DFT results

| compound | functional | remark | energy of the doublet relative to the quartet [kJ/mol] |
|---|---|---|---|
| gaseous RhHF5 | PBE0-D3(BJ)//ωB97X-D3(BJ) | the doublet is spin-contaminated, so the true gap may be twice this; a species has a lower, rearranged form | 57.0 |